Simulation summary

[HSE06 hybrid DFT] bixbyite indium oxide (space group Ia3̄), vacancy–magnesium defect pair (V_O–Mg_In), q = +2, S = 1/2, 6-fold coordinated In site with a mean O–In distance of 2.19 Å, approximate C1 symmetry: sum of In atomic spin populations = -0.02 electrons, sum of Mg atomic spin populations = -0.01 electrons, sum of O atomic spin populations = 1.03 electrons